Relaxed structures from a DFT study of 4H-SiC (P63mc) with Bi on 0.781% of the C sites (3.8×10²⁰ cm⁻³); periodic array of neutral dopants, site beside 4 Si (hexagonal), at the undoped r2SCAN lattice

They can include metastable forms, forms that only their symmetry keeps from distorting, and reference structures, such as a clean host or a free molecule. Many lattices were held, and may come from another functional.

A doped cell (1 Bi, 127 C and 128 Si atoms, net moment 0.5 μB), relaxed in r2SCAN on the undoped crystal's lattice:
256
Lattice="12.3113 0 0 -6.1556 10.6619 0 0 0 20.1545" pbc="T T T"
Si 0.005 0.003 0.013
Si 3.086 -0.001 0.022
Si 6.148 -0.001 0.022
Si 9.229 0.003 0.013
Si -1.539 2.669 0.01
Si 1.542 2.673 0.022
Si 4.617 2.665 0.016
Si 7.691 2.673 0.022
Si -3.077 5.331 0.003
Si -0.001 5.331 0.003
Si 3.073 5.324 0.022
Si 6.16 5.324 0.022
Si -4.614 7.995 0.01
Si -1.539 7.996 0.003
Si 1.536 7.995 0.01
Si 4.617 7.991 0.013
C 0.001 0.001 1.897
C 9.233 0.001 1.897
C -1.539 2.668 1.895
C 1.538 2.67 1.903
C 4.617 2.665 1.899
C 7.695 2.67 1.903
C -3.077 5.332 1.89
C -0.001 5.332 1.89
C 3.074 5.329 1.903
C 6.16 5.329 1.903
C -4.615 7.995 1.895
C -1.539 7.995 1.89
C 1.537 7.995 1.895
C 4.617 7.995 1.897
C -3.074 10.659 1.903
C -0.004 10.659 1.903
Si 0 1.778 2.524
Si 3.078 1.777 2.527
Si 6.156 1.777 2.527
Si 9.234 1.778 2.524
Si -1.539 4.445 2.522
Si 1.535 4.445 2.527
Si 4.617 4.442 2.527
Si 7.699 4.445 2.527
Si -3.076 7.107 2.522
Si -0.002 7.107 2.522
Si 3.076 7.108 2.524
Si 6.157 7.108 2.524
Si -4.616 9.772 2.524
Si -1.539 9.769 2.527
Si 1.538 9.772 2.524
Si 4.617 9.773 2.522
C -0.001 1.778 4.414
C 3.078 1.777 4.416
C 6.156 1.777 4.416
C 9.234 1.778 4.414
C -1.539 4.445 4.414
C 1.535 4.445 4.415
C 4.617 4.443 4.416
C 7.698 4.445 4.415
C -3.076 7.107 4.414
C -0.002 7.107 4.414
C 3.077 7.108 4.414
C 6.157 7.108 4.414
C -4.616 9.772 4.414
C -1.539 9.769 4.415
C 1.538 9.772 4.414
C 4.617 9.773 4.413
Si 0.001 0 5.031
Si 9.233 0 5.031
Si -1.539 2.668 5.033
Si 1.538 2.668 5.033
Si 4.617 2.665 5.036
Si 7.696 2.668 5.033
Si -3.076 5.332 5.039
Si -0.002 5.332 5.039
Si 3.075 5.331 5.033
Si 6.159 5.331 5.033
Si -4.614 7.995 5.033
Si -1.539 7.994 5.039
Si 1.537 7.995 5.033
Si 4.617 7.996 5.031
Si -3.076 10.659 5.033
Si -0.002 10.659 5.033
C 0.003 0.002 6.915
C 9.231 0.002 6.915
C -1.539 2.67 6.919
C 1.538 2.671 6.915
C 4.617 2.665 6.921
C 7.695 2.671 6.915
C -3.076 5.332 6.927
C -0.001 5.332 6.927
C 3.073 5.329 6.915
C 6.16 5.329 6.915
C -4.613 7.994 6.919
C -1.539 7.995 6.927
C 1.535 7.994 6.919
C 4.617 7.993 6.915
C -3.074 10.659 6.915
C -0.004 10.659 6.915
Si 1.55 0.895 7.53
Si 4.617 0.888 7.547
Si 7.684 0.895 7.53
Si 10.772 0.893 7.535
Si 3.078 3.554 7.547
Si 6.156 3.554 7.547
Si 4.617 6.207 7.53
Si 3.074 8.883 7.535
Si 6.16 8.883 7.535
Si 0 3.555 7.552
Si 9.233 3.555 7.552
Si -1.539 6.219 7.558
Si 1.538 6.219 7.552
Si 7.695 6.219 7.552
Si -3.077 8.885 7.552
Si -0.001 8.885 7.552
C 1.564 0.903 9.409
C 4.617 0.89 9.44
C 7.67 0.903 9.409
C 10.772 0.893 9.424
C 0.001 3.554 9.449
C 3.079 3.553 9.44
C 6.154 3.553 9.44
C 9.233 3.554 9.449
C 1.539 6.219 9.449
C 4.617 6.191 9.409
C 7.694 6.219 9.449
C -3.078 8.886 9.449
C 0 8.886 9.449
C 3.074 8.883 9.424
C 6.16 8.883 9.424
C -1.539 6.219 9.454
Si 0.035 0.02 9.996
Si 9.198 0.02 9.996
Si 4.617 7.956 9.996
Si 3.084 0.004 10.062
Si 6.15 0.004 10.062
Si -1.539 2.665 10.068
Si 1.545 2.669 10.062
Si 4.617 2.665 10.065
Si 7.688 2.669 10.062
Si -3.079 5.33 10.075
Si 0.001 5.33 10.075
Si 3.078 5.324 10.062
Si 6.155 5.324 10.062
Si -4.617 7.997 10.068
Si -1.539 7.997 10.075
Si 1.539 7.997 10.068
C 0.051 0.03 11.862
C 9.182 0.03 11.862
C 4.617 7.937 11.862
C 3.084 0.006 11.952
C 6.15 0.006 11.952
C 1.547 2.667 11.952
C 4.617 2.665 11.954
C 7.686 2.667 11.952
C 10.772 2.662 11.966
C 0.001 5.33 11.965
C 3.08 5.323 11.952
C 6.153 5.323 11.952
C 9.232 5.33 11.965
C -1.539 7.998 11.965
C 1.542 7.998 11.966
C 7.691 7.998 11.966
Si 4.617 9.773 12.144
Si 0.014 1.784 12.58
Si 3.083 1.78 12.592
Si 6.151 1.78 12.592
Si 9.219 1.784 12.58
Si -1.539 4.443 12.598
Si 1.542 4.441 12.592
Si 4.617 4.437 12.592
Si 7.692 4.441 12.592
Si -3.077 7.107 12.598
Si -0.001 7.107 12.598
Si 3.078 7.092 12.58
Si 6.155 7.092 12.58
Si -4.603 9.782 12.58
Si -1.539 9.776 12.592
Si 1.525 9.782 12.58
C 3.087 1.782 14.492
C 6.146 1.782 14.492
C 0.047 1.859 14.487
C 9.186 1.859 14.487
C -1.539 4.446 14.493
C 1.536 4.444 14.488
C 4.617 4.432 14.492
C 7.698 4.444 14.488
C 3.03 7.026 14.487
C 6.203 7.026 14.487
C -3.075 7.106 14.493
C -0.003 7.106 14.493
C -4.522 9.773 14.487
C -1.539 9.77 14.488
C 1.444 9.773 14.487
Bi 4.617 9.773 14.502
Si 3.128 0.006 15.125
Si 6.105 0.006 15.125
Si -1.539 2.677 15.123
Si 1.57 2.706 15.125
Si 4.617 2.665 15.124
Si 7.664 2.706 15.125
Si -3.076 5.332 15.119
Si -0.002 5.332 15.119
Si 3.058 5.284 15.125
Si 6.176 5.284 15.125
Si -4.606 7.99 15.123
Si -1.539 7.994 15.119
Si 1.529 7.99 15.123
Si 0.38 0.219 15.288
Si 8.854 0.219 15.288
Si 4.617 7.558 15.288
C 3.088 0.004 17.02
C 6.145 0.004 17.02
C -1.539 2.665 17.01
C 1.547 2.672 17.02
C 4.617 2.665 17.018
C 7.686 2.672 17.02
C -3.078 5.331 17.007
C 0.001 5.331 17.007
C 3.076 5.32 17.02
C 6.157 5.32 17.02
C -4.617 7.996 17.01
C -1.539 7.997 17.007
C 1.539 7.996 17.01
C 0.049 0.028 17.109
C 9.184 0.028 17.109
C 4.617 7.94 17.109
Si 0.006 3.558 17.644
Si 9.228 3.558 17.644
Si -1.539 6.219 17.633
Si 1.539 6.213 17.644
Si 7.695 6.213 17.644
Si -3.072 8.888 17.644
Si -0.006 8.888 17.644
Si 1.579 0.911 17.701
Si 4.617 0.888 17.657
Si 7.655 0.911 17.701
Si 10.772 0.899 17.664
Si 3.078 3.554 17.657
Si 6.156 3.554 17.657
Si 4.617 6.174 17.701
Si 3.069 8.88 17.664
Si 6.165 8.88 17.664
C 4.617 0.89 19.548
C 10.772 0.891 19.55
C 0.002 3.553 19.538
C 3.079 3.553 19.548
C 6.154 3.553 19.548
C 9.232 3.553 19.538
C -1.539 6.219 19.529
C 1.541 6.219 19.538
C 7.693 6.219 19.538
C -3.078 8.887 19.538
C 0 8.887 19.538
C 3.075 8.884 19.55
C 6.158 8.884 19.55
C 1.557 0.899 19.576
C 7.676 0.899 19.576
C 4.617 6.198 19.576

A doped cell (1 Bi, 127 C and 128 Si atoms, net moment 0.2 μB), relaxed in r2SCAN on the undoped crystal's lattice:
256
Lattice="12.3113 0 0 -6.1556 10.6619 0 0 0 20.1545" pbc="T T T"
Si 0 0 0.005
Si 3.079 0 0.004
Si 6.156 0.001 0.006
Si 9.232 0 0.004
Si -1.54 2.666 0.004
Si 1.54 2.666 0.004
Si 4.619 2.667 0.009
Si 7.692 2.667 0.009
Si -3.078 5.331 0.006
Si 0 5.333 0.002
Si 3.078 5.331 0.006
Si 6.156 5.328 0.009
Si -4.617 7.995 0.004
Si -1.537 7.995 0.002
Si 1.537 7.995 0.002
Si 4.617 7.995 0.004
C 0 0 1.888
C 3.079 0 1.889
C 6.156 0 1.888
C 9.233 0 1.889
C -1.539 2.666 1.889
C 1.539 2.666 1.889
C 4.618 2.666 1.892
C 7.693 2.666 1.892
C -3.078 5.331 1.888
C 0 5.333 1.886
C 3.078 5.331 1.888
C 6.156 5.329 1.892
C -4.616 7.996 1.889
C -1.537 7.995 1.886
C 1.537 7.995 1.886
C 4.616 7.996 1.889
Si 0 1.777 2.514
Si 3.079 1.778 2.516
Si 6.156 1.777 2.52
Si 9.232 1.778 2.516
Si -1.538 4.445 2.514
Si 1.538 4.445 2.514
Si 4.617 4.443 2.52
Si 7.695 4.443 2.52
Si -3.075 7.107 2.514
Si 0 7.108 2.517
Si 3.075 7.107 2.514
Si 6.156 7.106 2.516
Si -4.616 9.773 2.514
Si -1.537 9.771 2.514
Si 1.537 9.771 2.514
Si 4.616 9.773 2.514
C 0 1.778 4.405
C 3.079 1.778 4.406
C 6.156 1.776 4.412
C 9.232 1.778 4.406
C -1.538 4.448 4.402
C 1.538 4.448 4.402
C 4.616 4.443 4.412
C 7.695 4.443 4.412
C -3.072 7.106 4.402
C 0 7.108 4.41
C 3.072 7.106 4.402
C 6.156 7.106 4.406
C -4.616 9.773 4.405
C -1.534 9.769 4.402
C 1.534 9.769 4.402
C 4.616 9.773 4.405
Si 0 0 5.019
Si -1.54 2.675 5.014
Si 1.54 2.675 5.014
Si 4.617 2.666 5.033
Si 7.694 2.666 5.033
Si -3.076 5.332 5.03
Si 0 5.333 5.032
Si 3.076 5.332 5.03
Si 6.156 5.33 5.033
Si -4.609 7.991 5.014
Si -1.537 7.995 5.032
Si 1.537 7.995 5.032
Si 4.609 7.991 5.014
Si -3.069 10.658 5.014
Si 0 10.66 5.03
Si 3.069 10.658 5.014
C 0 0 6.924
C -1.542 2.686 6.892
C 1.542 2.686 6.892
C 4.618 2.666 6.921
C 7.694 2.666 6.921
C -3.076 5.332 6.917
C 0 5.333 6.921
C 3.076 5.332 6.917
C 6.156 5.33 6.921
C -4.601 7.984 6.892
C -1.537 7.995 6.921
C 1.537 7.995 6.921
C 4.601 7.984 6.892
C -3.059 10.654 6.892
C 0 10.66 6.917
C 3.059 10.654 6.892
Si 1.587 0.916 7.478
Si 4.624 0.889 7.547
Si 7.688 0.889 7.547
Si 10.725 0.916 7.478
Si 0 3.557 7.542
Si 3.081 3.56 7.547
Si 9.23 3.56 7.547
Si 4.614 6.213 7.547
Si 7.698 6.213 7.547
Si 6.156 8.83 7.478
Si -3.075 8.883 7.542
Si 3.075 8.883 7.542
Si 6.156 3.554 7.556
Si -1.539 6.219 7.554
Si 1.539 6.219 7.554
Si 0 8.885 7.554
C 1.595 0.921 9.348
C 10.716 0.921 9.348
C 6.156 8.82 9.348
C 4.622 0.889 9.442
C 7.689 0.889 9.442
C 0 3.555 9.445
C 3.081 3.558 9.442
C 9.23 3.558 9.442
C -1.54 6.219 9.45
C 1.54 6.219 9.45
C 4.615 6.214 9.442
C 7.697 6.214 9.442
C -3.077 8.884 9.445
C 0 8.886 9.45
C 3.077 8.884 9.445
C 6.156 3.554 9.452
Si 0 0 9.558
Si 3.092 0 10.062
Si 6.156 0.001 10.072
Si 9.219 0 10.062
Si -1.546 2.678 10.062
Si 1.546 2.678 10.062
Si 4.615 2.665 10.076
Si 7.696 2.665 10.076
Si 0 5.337 10.077
Si 3.079 5.33 10.072
Si 6.156 5.333 10.076
Si 9.232 5.33 10.072
Si -4.609 7.984 10.062
Si -1.534 7.994 10.077
Si 1.534 7.994 10.077
Si 4.609 7.984 10.062
Bi 0 0 11.915
C 3.172 0.007 11.962
C 6.156 0.007 11.96
C 9.139 0.007 11.962
C 1.592 2.744 11.962
C 4.621 2.668 11.967
C 7.691 2.668 11.967
C 10.719 2.744 11.962
C 0 5.337 11.969
C 3.084 5.327 11.96
C 6.156 5.327 11.967
C 9.227 5.327 11.96
C 4.575 7.911 11.962
C 7.736 7.911 11.962
C -1.534 7.994 11.969
C 1.534 7.994 11.969
Si 3.09 1.784 12.609
Si 6.156 1.782 12.599
Si 9.221 1.784 12.609
Si 4.621 4.44 12.599
Si 7.69 4.44 12.599
Si -1.565 4.485 12.6
Si 1.565 4.485 12.6
Si -3.054 7.064 12.6
Si 0 7.108 12.594
Si 3.054 7.064 12.6
Si 6.156 7.094 12.609
Si -1.489 9.775 12.6
Si 1.489 9.775 12.6
Si 0 2.202 12.753
Si -4.249 9.561 12.753
Si 4.249 9.561 12.753
C 3.074 1.775 14.509
C 6.156 1.777 14.497
C 9.238 1.775 14.509
C 4.617 4.442 14.497
C 7.694 4.442 14.497
C -1.544 4.451 14.501
C 1.544 4.451 14.501
C -3.074 7.099 14.501
C 0 7.108 14.492
C 3.074 7.099 14.501
C 6.156 7.113 14.509
C -1.529 9.774 14.501
C 1.529 9.774 14.501
C 0 1.838 14.584
C -4.564 9.743 14.584
C 4.564 9.743 14.584
Si 0 0 15.118
Si 6.156 0.004 15.132
Si 4.619 2.667 15.125
Si 7.692 2.667 15.125
Si 0 5.335 15.123
Si 3.082 5.329 15.132
Si 6.156 5.328 15.125
Si 9.23 5.329 15.132
Si -1.535 7.994 15.123
Si 1.535 7.994 15.123
Si 3.107 0.005 15.167
Si 9.204 0.005 15.167
Si 1.557 2.688 15.167
Si 10.754 2.688 15.167
Si 4.606 7.969 15.167
Si 7.705 7.969 15.167
C 0 0 17.01
C 3.089 0.005 17.038
C 6.156 0.003 17.018
C 9.222 0.005 17.038
C 1.549 2.672 17.038
C 4.619 2.666 17.014
C 7.693 2.666 17.014
C 10.762 2.672 17.038
C 0 5.331 17.01
C 3.081 5.329 17.018
C 6.156 5.329 17.014
C 9.231 5.329 17.018
C -1.539 7.996 17.01
C 1.539 7.996 17.01
C 4.616 7.984 17.038
C 7.695 7.984 17.038
Si 6.156 3.554 17.644
Si -1.54 6.219 17.641
Si 1.54 6.219 17.641
Si 0 8.886 17.641
Si 1.541 0.89 17.65
Si 4.623 0.894 17.656
Si 7.688 0.894 17.656
Si 10.77 0.89 17.65
Si 0 3.558 17.652
Si 3.086 3.557 17.656
Si 9.226 3.557 17.656
Si 4.618 6.211 17.656
Si 7.693 6.211 17.656
Si -3.074 8.883 17.652
Si 3.074 8.883 17.652
Si 6.156 8.883 17.65
C 1.538 0.888 19.539
C 4.619 0.892 19.543
C 7.692 0.892 19.543
C 10.773 0.888 19.539
C 0 3.556 19.54
C 3.082 3.554 19.543
C 6.156 3.554 19.536
C 9.23 3.554 19.543
C -1.54 6.219 19.533
C 1.54 6.219 19.533
C 4.618 6.216 19.543
C 7.693 6.216 19.543
C -3.076 8.884 19.54
C 0 8.886 19.533
C 3.076 8.884 19.54
C 6.156 8.886 19.539
